- KNb$_2$O$_6$Rb [Amm2, orthorhombic]: r²SCAN ΔH$_f$ -2.79 eV per atom
- In$_2$Mg$_2$O$_5$ [P$\bar{3}$m1, trigonal]: TM (remark: doubtful: it includes the strain energy of another functional's geometry) ΔH$_f$ -2.05 eV per atom
- HfO$_8$Si$_2$Zr [P422, tetragonal]: r²SCAN ΔH$_f$ -3.36 eV per atom
- L10 CoNi, optimized from a Cmmm geometry: GGA-PBEsol ΔH$_f$ 0.01 eV per atom